First-principles data

We ran r²SCAN on Y11Si10 (I4/mmm) and found that its magnetic moment per atom is 0.03 Bohr magnetons per atom.
We ran r²SCAN+rVV10 on hexagonal WMo$_3$Se$_2$S$_6$ (P-6m2) and found that its DOS effective mass m$_d$* of the conduction band is 2.6 m_e, its effective density of states in the conduction band at 300 K is 1.1e+20 per cm³, its energy separation between the two lowest conduction bands is 0.00 eV, its effective hole mass is 0.83 m_e, its hole DOS mass m$_{dh}$ is 1.6 m_e and its valence band effective density of states N$_v$ at 300 K is 5.3e+19 per cm³.